1. rhombohedral Mg2GaBiO6 (R3), -4.5% biaxial strain in the (10-10) plane, other dimensions held: QSGW calculated minimum direct band gap 4.656 eV